Calculations on Ba2BiTaO6 (barium bismuth tantalum oxide) in No. 148 (at 2 GPa) with evGW0@PBEsol yield an onset of strong absorption (10 per μm) of 4.247 eV, a reflectance at 589 nm of 14.77 %, a refractive index at 589 nm of 2.249, an extinction coefficient at 589 nm of 0.000, a refractive index at 193 nm of 2.764 and an extinction coefficient at 193 nm of 1.332.
Calculations on orthorhombic BaSiO3 (+2.4% biaxial strain in the (001) plane, other dimensions held) with PBEsol yield an onset of strong absorption (10 per μm) of 5.831 eV, a reflectance at 589 nm of 8.181 %, a refractive index at 589 nm of 1.801, an extinction coefficient at 589 nm of 0.000, a refractive index at 193 nm of 2.335 and an extinction coefficient at 193 nm of 0.443. In experiments on unstrained BaSiO3 (P212121), the refractive index is 1.67.
With Hartree-Fock, we obtain for Ag4C4N4Te3S in No. 6 an onset of strong absorption (10 per μm) of 8.933 eV, a reflectance at 589 nm of 6.879 %, a refractive index at 589 nm of 1.711, a refractive index at 193 nm of 1.880 and an extinction coefficient at 193 nm of 0.000.
With HSE06, we obtain for AgInTe2 in Pmc21 an onset of strong absorption (10 per μm) of 2.238 eV, a reflectance at 589 nm of 27.55 %, a refractive index at 589 nm of 3.154, an extinction coefficient at 589 nm of 0.397, a refractive index at 193 nm of 1.594 and an extinction coefficient at 193 nm of 2.250. Experimentally, AgInTe2 (chalcopyrite, I-42d) has a refractive index of 3.4.
With r²SCAN, we obtain for NaLiRaSnTe4 in I-4 an onset of strong absorption (10 per μm) of 2.283 eV, a reflectance at 589 nm of 27.80 %, a refractive index at 589 nm of 3.226, an extinction coefficient at 589 nm of 0.116, a refractive index at 193 nm of 1.450 and an extinction coefficient at 193 nm of 1.925.
With HSE06, we obtain for Cs3AlF6 (cesium aluminum fluoride) in No. 139 an onset of strong absorption (10 per μm) of 9.138 eV, a reflectance at 589 nm of 3.770 %, a refractive index at 589 nm of 1.482, an extinction coefficient at 589 nm of 0.000, a refractive index at 193 nm of 1.573 and an extinction coefficient at 193 nm of 0.000.
With TPSSh, we obtain for LaGaO3 in Pm-3m an onset of strong absorption (10 per μm) of 5.081 eV, a reflectance at 589 nm of 14.89 %, a refractive index at 589 nm of 2.257, an extinction coefficient at 589 nm of 0.000, a refractive index at 193 nm of 2.455 and an extinction coefficient at 193 nm of 0.967.
Calculations on NaGaAsH in No. 186 (on the lattice of NaGaPH) with r²SCAN yield an onset of strong absorption (10 per μm) of 3.186 eV, a reflectance at 589 nm of 24.92 %, a refractive index at 589 nm of 2.994, an extinction coefficient at 589 nm of 0.001, a refractive index at 193 nm of 2.066 and an extinction coefficient at 193 nm of 1.913.
With HSE06, we obtain for K5H4F in No. 166 an onset of strong absorption (10 per μm) of 4.759 eV, a reflectance at 589 nm of 5.050 %, a refractive index at 589 nm of 1.580, an extinction coefficient at 589 nm of 0.000, a refractive index at 193 nm of 1.565 and an extinction coefficient at 193 nm of 0.956.
Calculations on ZnCd2HgS4 in I-42m with MN15 yield an onset of strong absorption (10 per μm) of 3.650 eV, a reflectance at 589 nm of 15.68 %, a refractive index at 589 nm of 2.311, an extinction coefficient at 589 nm of 0.000, a refractive index at 193 nm of 2.471 and an extinction coefficient at 193 nm of 0.744.
Calculations on Ag3CuS2 (silver copper sulfide) in No. 88 (+1.6% biaxial strain in the (001) plane) with HSE06 yield an onset of strong absorption (10 per μm) of 2.659 eV, a reflectance at 589 nm of 28.44 %, a refractive index at 589 nm of 3.284, a refractive index at 193 nm of 1.962 and an extinction coefficient at 193 nm of 1.756.
With rMS-RPBEl, we obtain for BaSrLaBiO6 in No. 8 an onset of strong absorption (10 per μm) of 3.199 eV, a reflectance at 589 nm of 14.81 %, a refractive index at 589 nm of 2.251, an extinction coefficient at 589 nm of 0.000, a refractive index at 193 nm of 2.993 and an extinction coefficient at 193 nm of 1.162.
With HSE06+D3(BJ), we obtain for RbAs4N3O6 in No. 191 (on the lattice of KAs4N3O6) an onset of strong absorption (10 per μm) of 5.008 eV, a reflectance at 589 nm of 10.19 %, a refractive index at 589 nm of 1.938, an extinction coefficient at 589 nm of 0.000, a refractive index at 193 nm of 2.324 and an extinction coefficient at 193 nm of 0.979.
Calculations on LaScAl2O6 in P-3m1 (+1.5% uniaxial strain along [11-20], other dimensions held) with GW (G0W0@r2SCAN) yield an onset of strong absorption (10 per μm) of 5.879 eV, a reflectance at 589 nm of 9.628 %, a refractive index at 589 nm of 1.900, an extinction coefficient at 589 nm of 0.000, a refractive index at 193 nm of 2.530 and an extinction coefficient at 193 nm of 0.259.
Calculations on AgGaSO in No. 7 (P1 order with 50% unlike pairs) with r2SCAN+D4 yield an onset of strong absorption (10 per μm) of 2.545 eV, a reflectance at 589 nm of 19.54 %, a refractive index at 589 nm of 2.570, a refractive index at 193 nm of 2.273 and an extinction coefficient at 193 nm of 1.241.
With PBEsol, we obtain for CsCl-type SrTe in Pm-3m (at 2 GPa) an onset of strong absorption (10 per μm) of 1.666 eV, a reflectance at 589 nm of 30.23 %, a refractive index at 589 nm of 3.256, an extinction coefficient at 589 nm of 0.744, a refractive index at 193 nm of 1.565 and an extinction coefficient at 193 nm of 2.358. As measured, SrTe (Fm-3m) at ambient pressure has a refractive index of 2.408 (at 589 nm).
With evGW@r2SCAN, we obtain for Pb3GeSe4 in No. 139 (on the lattice of Pb3SnSe4) an onset of strong absorption (10 per μm) of 1.551 eV, a reflectance at 589 nm of 52.35 %, a refractive index at 589 nm of 5.673, an extinction coefficient at 589 nm of 1.759, a refractive index at 193 nm of 0.733 and an extinction coefficient at 193 nm of 1.465.
Calculations on cubic antiperovskite Ca3GeO in No. 221 (at 2 GPa) with HSE06 yield an onset of strong absorption (10 per μm) of 1.444 eV, a reflectance at 589 nm of 32.07 %, a refractive index at 589 nm of 3.242, an extinction coefficient at 589 nm of 1.047, a refractive index at 193 nm of 0.939 and an extinction coefficient at 193 nm of 1.552.
With Hartree-Fock, we obtain for Sb2SeO6 in No. 68 an onset of strong absorption (10 per μm) of 10.40 eV, a reflectance at 589 nm of 8.567 %, a refractive index at 589 nm of 1.828, an extinction coefficient at 589 nm of 0.000, a refractive index at 193 nm of 1.966 and an extinction coefficient at 193 nm of 0.000.
Calculations on TiZr2S5Se in No. 8 with r2SCAN+rVV10 yield an onset of strong absorption (10 per μm) of 1.425 eV, a reflectance at 589 nm of 39.96 %, a refractive index at 589 nm of 3.590, an extinction coefficient at 589 nm of 1.687, a refractive index at 193 nm of 1.956 and an extinction coefficient at 193 nm of 1.906.
With r2SCAN+rVV10, we obtain for WSBr4 in P-1 an onset of strong absorption (10 per μm) of 1.686 eV, a reflectance at 589 nm of 28.46 %, a refractive index at 589 nm of 2.805, an extinction coefficient at 589 nm of 1.098, a refractive index at 193 nm of 1.966 and an extinction coefficient at 193 nm of 0.921.
With r²SCAN, we obtain for K2LiScBr6 (potassium lithium scandium bromide) in No. 124 an onset of strong absorption (10 per μm) of 3.264 eV, a reflectance at 589 nm of 10.95 %, a refractive index at 589 nm of 1.989, an extinction coefficient at 589 nm of 0.000, a refractive index at 193 nm of 2.183 and an extinction coefficient at 193 nm of 0.540.
Calculations on TeSe3O8 in No. 6 with r2SCAN+rVV10 yield an onset of strong absorption (10 per μm) of 4.322 eV, a reflectance at 589 nm of 14.29 %, a refractive index at 589 nm of 2.216, an extinction coefficient at 589 nm of 0.000, a refractive index at 193 nm of 2.201 and an extinction coefficient at 193 nm of 1.496.
With mBJ, we obtain for PbZrF6 (lead zirconium fluoride) in No. 67 an onset of strong absorption (10 per μm) of 6.698 eV, a reflectance at 589 nm of 5.368 %, a refractive index at 589 nm of 1.603, an extinction coefficient at 589 nm of 0.000, a refractive index at 193 nm of 2.024 and an extinction coefficient at 193 nm of 0.010.